First-principles data

compound & symmetry & case & theory & remark & result \\
\hline
Ge-doped o-ZrO$_{2}$ (Pca2₁) at 12.5% of the cation sites, with the dopants layered in successive adjacent cation planes perpendicular to a & - & Zr$_{28}$Ge$_{4}$O$_{64}$ supercell, zero stress & HSE & not checked against measurements & average ion-clamped dielectric constant ε$_{∞}$ 4.61 \\
HF adsorbate on chlorinated P2_1/c HfO$_{2}$(-111), 2.3 terminal and 6.9 bridging Cl nm⁻² & - & associative (non-dissociative) adsorption at 0.76 nm⁻² & r2SCAN+rVV10 & not checked against measurements; at best metastable, as a reacted form is lower in r2SCAN+rVV10 & adsorption energy E$_{ads}$ (negative = exothermic) -0.38 eV \\
ruthenium monosilicide & Pm-3m & free-standing [110] nanowire (d = 0.55 nm), wire stoichiometry Ru$_{4}$Si$_{4}$, 8 atoms in the 1D unit cell, temperature 300 K, axial current flow & PBEsol on rescaled r2SCAN geometries & not checked against measurements & Sharvin conductance 2.51 G₀; ballistic conductance per unit area 0.813 ×10¹⁵ S/m²; ballistic conductance per unit area relative to bulk 1.80; fraction of bulk conductivity at the same constant scattering time 0.804; percentage of ballistic conductance carried by majority-spin electrons 56 % \\
Hf0.5Zr0.5O2/SiO2 on Si(001) & - & Zr atom (bonded to 6 O at 2.01 to 2.48 Å; 4.8 Å into the amorphous Hf0.5Zr0.5O2 from the SiO2/Hf0.5Zr0.5O2 interface nearest the channel's upper face) in a stack & HSE06 ΔSCF & atoms' shifts narrowly missed their lab check; one small model of the interface; a final state kept from drawing electrons into an empty level & Zr 3d core-electron binding energy shift (ΔCEBE), with the a-Hf$_{0.5}$Zr$_{0.5}$O$_{2}$ interior average set to zero 0.20 eV \\
the reaction HCOOH* → HCO* + OH* on Ru(0001) precovered with 1.3 (EtCp) per nm² & - & 1.59 nm² cell & harmonic transition-state theory on rev-vdW-DF2 & this method missed its lab check on clean surfaces' barriers & 200 °C forward rate constant, log10(k/s⁻¹) 10.4; 300 °C forward rate constant, log10(k/s⁻¹) 10.6; 400 °C forward rate constant, log10(k/s⁻¹) 10.9 \\
the reaction Rh(acac)(cod)* → Rh(CH3C(O)CHC(CH2)O)(cod)* + H* on Rh(111) precovered with 5.7 NH per nm² & - & 1.57 nm² cell, acac: acetylacetonate, cod: 1,5-cyclooctadiene & r2SCAN+rVV10//rev-vdW-DF2 & the same calculation in rev-vdW-DF2 missed its lab check on clean surfaces' barriers; the slab's lower magnetic state isn't used & transition-state energy relative to the adsorbed reactant 0.87 eV \\
gas-phase reaction Ga(guan)3 → Ga(guan)2 + guan & - & guan: N,N'-diisopropyl-2-dimethylamidoguanidinato & r2SCAN-D4//PBE0-D3(BJ) & not checked against measurements & bond-breaking enthalpy at 298 K 297.3 kJ/mol \\
[Fe(H$_{3}$SiO$_{4}$)(OH)(H$_{2}$O)$_{4}$]⁺ dissolved in water & - & octahedral, sextet, ligand bound by 1 O, protonated at O ×3; ligand, in any protonation state: silicate & ωB97M-V/SMD//B3LYP-D4 with no outer waters & - & partial charge on Fe from IAO population analysis 1.89 e; Σq_IAO over the H$_{3}$SiO$_{4}$ ligand -0.60 e; IAO group charge averaged over the water ligands 0.08 e; hydroxide ligand IAO charge -0.61 e; intrinsic atomic orbital (IAO) charge of the most positive hydrogen 0.440 e; Fe spin population 4.29 \\
sapphire (alumina) & - & Ca$_{Al}$-C$_{Al}$ complex, charge 0, C1 symmetry, local vibrational mode: the 2nd highest of 3 & HSE06 at r2SCAN's lattice & its lab check passed, but had no case like this & ω$_{harm}$ 1405 cm^-1 \\
amorphous mixed oxide of indium, gallium and zinc in the atomic proportions 1:1:4 & - & O atom (bonded to 1 In and 2 Zn at 1.90 to 2.10 Å), pristine, quenched model 1 & r²SCAN & such values missed their lab check; a learned potential made the glass & C_Q(¹⁷O) 3.58 MHz; electric field gradient asymmetry parameter 0.29 \\
indium arsenide & F-43m & under [111] uniaxial tensile stress & GGA-PBEsol & - & true tensile stress at 1% strain 0.88 GPa; true tensile stress at 2.5% strain 2.19 GPa; true tensile stress at 5% strain 4.30 GPa; true tensile stress at 7.5% strain 6.24 GPa; true tensile stress at 10% strain 7.90 GPa; true tensile stress at 12.5% strain 9.23 GPa \\
a-SiOCN containing 11 at.% H (Si$_{40}$O$_{40}$N$_{18}$C$_{10}$H$_{14}$ cell) & - & reaction Si-O + H2 → Si-H + H-O of one molecule with one Si-O bond, at one 1.66 Å bond picked for a low product, with the attacked Si bonded to 2 O, 1 N and 1 C, and the leaving O to 2 Si at an angle of 172° to the bond & PBE0-D3(BJ) on r2SCAN+rVV10 geometries & not checked against measurements; the glass is a bond-switching model & energy of the molecular precursor state relative to the gas-phase molecule plus the empty glass 0.01 eV \\